{"formula": "IrF6 adsorbed on the H-precovered (7.8 nm⁻²), Al/Ir-terminated IrAl(110) surface", "case": "surface cell area 1.02 nm²", "xc": "optB88-vdW//rev-vdW-DF2", "remark": "the same calculation in rev-vdW-DF2 missed its lab check on clean surfaces; the layer rearranges into a higher form than its reference, and a lower one may exist; an adsorbed state may be short-lived", "adsorption energy (negative values indicate binding) [eV]": -4.69}
{"formula": "amorphous 2:3:1 indium-gallium-zinc oxide", "case": "Ga atom (neighbours O at 1.87, 1.87 and 1.88 Å; H at 1.58 Å; nearest metal Ga at 3.04 Å; 1.58 Å from the defect) at an O vacancy holding one H (charge +1; as H on metal; the missing O was bonded to 2 Ga and 1 Zn; nearest metals Ga at 1.7 Å, Zn at 2.2 Å, Ga at 2.2 Å, Zn at 2.8 Å and Ga at 3.2 Å)", "xc": "LAK on r2SCAN geometries", "remark": "such values missed their lab check; a learned potential made the glass; includes a lasting rearrangement of the glass", "⁷¹Ga C_Q [MHz]": 18.5, "EFG asymmetry parameter η": 0.78}
{"formula": "tetragonal P42/nmc Hf0.5Zr0.5O2 with Y and Mo substituting 12.5% and 6.25% of the cations, respectively", "case": "fully relaxed, single Hf13Zr13Y4Mo2O64 SQS", "xc": "r²SCAN", "remark": "not checked against measurements; the tetragonal cell is distorted, and is tetragonal only on average", "mean high-frequency relative permittivity": 4.91}
{"formula": "gallium(III) phosphide", "sg": "F-43m, No. 216", "case": "pure shear stress on the (111) plane in the [11-2] direction", "xc": "r²SCAN", "stored elastic energy under 1.4% shear deformation [meV atom⁻¹]": 0.6, "stored elastic energy under 3.5% shear deformation [meV atom⁻¹]": 3.6, "stored elastic energy under 7% shear deformation [meV atom⁻¹]": 13.9, "stored elastic energy under 10.5% shear deformation [meV atom⁻¹]": 30.2, "stored elastic energy under 14% shear deformation [meV atom⁻¹]": 51.8, "stored elastic energy under 17.5% shear deformation [meV atom⁻¹]": 77.9}
{"formula": "Hf(N(CH3)2)4-then-SiH2Cl2 thermal ALD process for HfSi on Si-terminated HfSi(210) (axes b < c < a)", "case": "doses: 10 Pa for 2 s then 100 Pa for 10 s, with 5 s purges", "xc": "a mean-field microkinetic model on RPBE//rev-vdW-DF2 (worse than guessing on published processes)", "remark": "this model missed its lab check; growth from the precursor alone may be false; the model has no sink for the precursor's carbon, so any that stays limits growth; saturation is unsure, as dense layers rebuild the surface; no growth of HfSi; that may be false, as this functional puts deposition too far uphill", "net per-cycle Hf growth at 100 °C [atoms/nm²]": 0.00, "net per-cycle Si growth at 100 °C [atoms/nm²]": 0.00, "net per-cycle Hf growth at 200 °C [atoms/nm²]": 0.00, "net per-cycle Si growth at 200 °C [atoms/nm²]": 0.00, "net per-cycle Hf growth at 300 °C [atoms/nm²]": 0.00, "net per-cycle Si growth at 300 °C [atoms/nm²]": 0.00}
{"formula": "wurtzite zinc(II) oxide", "sg": "P6_3mc, No. 186", "case": "(S_O–S_O) defect complex, q = +1, S = 1/2, approximate Cs symmetry", "xc": "r2SCAN on HSE06 geometries", "remark": "this charge is never the stable one", "integrated spin density summed over all O sites [electrons]": 0.30, "integrated spin density summed over all S sites [electrons]": 0.55, "integrated spin density summed over all Zn sites [electrons]": 0.15}
{"formula": "CCN* → CN* + C* on Pt(111)", "xc": "rev-vdW-DF2", "remark": "this method missed its lab check", "activation energy (Ea) relative to the adsorbed reactant state [eV]": 1.40}
{"formula": "ZrSi2", "sg": "Cmcm", "case": "Os migration by the vacancy mechanism, on Zr's site, paired with a vacancy of Zr, axes c < a < b, rich limits set by the pure elements or spontaneous vacancies, ignoring other compounds", "xc": "optB86b-vdW on r2SCAN geometries", "remark": "the same calculation in r2SCAN missed its lab check; an upper bound; diffusion in real samples may be far faster", "Ea for diffusion, equilibrium cv, Zr-rich [eV]": 6.85, "Ea for diffusion, equilibrium cv, Si-rich [eV]": 4.84}
{"formula": "SiO2(101) (α-cristobalite, 4.9 single silanols/nm²)", "case": "band of the Si-O stretch of OH bonded to Si (mixed with the motion of the slab's own bonds; 2 modes per cell) at the reacting site after the step O-HfI3* + H2O → O-HfI2(OH)* + HI (earlier: HfI4 binds at O-H and loses I as HI), cell area 1.6 nm²", "xc": "r2SCAN+rVV10", "remark": "not checked against measurements; the product may have lower forms", "IIR per cell (E ⊥ surface) [km/mol]": 14}
{"formula": "paratellurite (tellurium dioxide)", "case": "Y_Te center", "xc": "DD-RSH-CAM", "remark": "the host's gap may be too wide; this method missed its lab check", "charge-state transition level (-/2+) referenced to the VBM [eV]": 1.42, "charge-state transition level (-/2+) under the CBM [eV]": 3.55}
{"formula": "monoclinic ZrO2", "sg": "P21/c", "case": "Pd on Zr's site, net spin 0 μB at charge -2 and 1 μB at charge -3", "xc": "DD-r2SCAN", "remark": "such barriers missed their lab check, and real ones can be far lower", "Marcus electron-capture barrier, q = -2 [eV]": 0.01}
{"formula": "amorphous InGaZnO4 quenched at 270 K/ps", "case": "hydroxyl's O at interstitial H (charge +1)", "xc": "r2SCAN with half a core hole", "remark": "such values missed their lab check; a learned potential made the glass; some sites include a lasting rearrangement of the glass", "centre of gravity of the oxygen K-edge absorption spectrum in the range 528–548 eV (broadened by 1 eV, calibrated to the experimental ZnO peak), mean for the 7 sites with 2 In and 1 Zn nearest neighbours [eV]": 539.88, "centre of gravity of the oxygen K-edge absorption spectrum in the range 528–548 eV (broadened by 1 eV, calibrated to the experimental ZnO peak), mean for the 4 sites with 1 In and 1 Ga nearest neighbours [eV]": 540.03, "O K-edge XAS centroid (528–548 eV, 1 eV broadening, calibrated to the measured ZnO peak, averaged over the 6 O sites bonded to 1 In, 1 Ga and 1 Zn) [eV]": 540.32, "centre of gravity of the oxygen K-edge absorption spectrum in the range 528–548 eV (broadened by 1 eV, calibrated to the experimental ZnO peak), mean for the 6 sites with 1 In and 2 Zn nearest neighbours [eV]": 540.09, "average defect-induced shift in the oxygen K-edge absorption onset over 36 sites, each referenced to the same atom without the defect [eV]": 2.06, "displacement of the oxygen K-edge absorption threshold energy from the same atom's defect-free value, minimum over 36 sites [eV]": 1.33}
{"formula": "C", "sg": "Fd-3m", "case": "B on C's site next to Sn on C's site, charge 0, C3v symmetry, atom: the defect's B, with 3 C and 1 Sn as neighbours", "xc": "HSE06 at r2SCAN's lattice", "highest single-atom vibrational wavenumber with all other atoms frozen [cm⁻¹]": 1044}
{"formula": "F-terminated m-HfO2(-111) (18.3 F nm⁻²)", "case": "ligand transfer F* + SiBr4 → Br* + SiFBr3, which hands Br to a top Hf atom (originally bonded to 5 F and 3 O), 1.31 nm² surface cell", "xc": "r2SCAN+rVV10", "remark": "the starting site has a lower form; the surface is metastable, as it has a lower form", "q_Bader(F, reacting atom) at the TS [e]": -0.86, "q_Bader(Si, reacting atom) at the TS [e]": 2.70, "q_Bader(Br, reacting atom) at the TS [e]": -0.55}
{"formula": "wurtzite GaN", "sg": "P63mc", "case": "P on N's site next to a vacancy of N, net spin 0 μB at charge +1 and 1 μB at charge 0, in a metastable form at charge +1", "xc": "HISS", "mass-weighted atomic displacement between the relaxed +1 and 0 charge states [amu^½ Å]": 3.09, "ΔR_max between charge states +1 and 0 [angstrom]": 0.20}
{"formula": "SiI2OH(ads) → SiI2(ads) + OH(ads) on Mo5Si3(110) with Si termination", "xc": "r2SCAN+rVV10//rev-vdW-DF2", "remark": "the same calculation in rev-vdW-DF2 missed its lab check", "activation energy (Ea) relative to the adsorbed reactant state [eV]": 0.59}
{"formula": "H2O* + F* → HF* + OH* step on the (100) surface of Rh", "xc": "RPBE//rev-vdW-DF2", "remark": "not checked against measurements", "energy of reaction with all species adsorbed separately [eV]": 0.07}
{"formula": "clean Co(0001) single-crystal surface", "case": "ordered monolayer of the alcohol C12H26O (R-OH → RO* + ½ H2, R = dodecyl), areal density 3.81 nm⁻², 1-molecule supercell", "xc": "optB88-vdW on rev-vdW-DF2 geometries", "remark": "this kind of calculation missed its lab check; such changes were mostly too negative; noisy by about 0.05 eV", "work function shift ΔΦ on coating [eV]": -1.80}
{"formula": "amorphous oxide of Ga and Zn in the atomic ratio 1:1", "case": "Ga atom (bonded to 4 O; 3.52 Å from the defect) at an O vacancy (charge 0; the missing O was bonded to 2 Ga and 1 Zn; nearest metals Ga at 1.4 Å, Zn at 1.8 Å, Ga at 2.0 Å, Zn at 3.1 Å and Zn at 3.2 Å)", "xc": "HSE06 on r2SCAN geometries", "remark": "such values missed their lab check; a learned potential made the glass; the sign means little, as η is near 1", "⁷¹Ga C_Q [MHz]": -17.2}
{"formula": "clean CoO(100) surface", "case": "reaction CoCl2(PMe3)* + 2 H* (on O) → Co vacancy holding 2 H + CoCl2(PMe3)(g) at a top Co atom (originally bonded to 5 O), 1.42 nm² surface cell", "xc": "rev-vdW-DF2//r2SCAN+rVV10", "remark": "not checked against measurements; a structure isn't fully relaxed; another spin state is close in energy; includes a rearrangement of the surface; its electronic state is in doubt", "energy cost of releasing the etch product from the surface into the gas phase [eV]": 2.96}
{"formula": "O vacancy filled by one H in amorphous In-Ga-Mg oxide, In:Ga:Mg atomic ratio 1:1:1", "xc": "HSE06 (relaxed in HSE06)", "remark": "a learned potential made the glass; not checked against measurements; the RPA puts such levels lower in energy; some of its traps are shallow in r2SCAN, and may ionise in a larger cell", "σ[ε(+1/-1)], site-to-site [eV]": 0.29, "SD of the (+1/-1) CTL over sites, with any downhill hop taken in both charge states [eV]": 0.27}
{"formula": "product complex of the gas-phase abstraction Co(acac)2 + NH2 → Co(CH3C(O)CHC(CH2)O)(acac) + NH3", "case": "quintet; acac: acetylacetonate", "xc": "PW6B95-D3(BJ)//ωB97X-D3(BJ)", "remark": "not checked against measurements", "relative enthalpy at 298 K (vs. separated reactants) [kJ/mol]": -91.8}
{"formula": "amorphous 2:1:1 indium-gallium-zinc oxide", "case": "O atom (bonded to 3 In; 3.82 Å from the defect) at an O vacancy (charge 0; the missing O was bonded to 1 In and 2 Ga; nearest metals In at 1.6 Å, Ga at 1.7 Å, Ga at 2.2 Å, Zn at 3.4 Å and Zn at 3.5 Å)", "xc": "r²SCAN", "remark": "such values missed their lab check; a learned potential made the glass", "¹⁷O quadrupolar coupling constant C_Q [MHz]": 4.39, "EFG asymmetry parameter η": 0.51}
{"formula": "sphalerite-type AlN with Ca and Ge occupying 25% and 25% of the cation sublattice, respectively", "case": "fully relaxed, single Al24Ca12Ge12N48 SQS", "xc": "r²SCAN", "remark": "the same calculation in HSE06 missed its lab check", "computed band gap (counting any defect levels) [eV]": 1.5}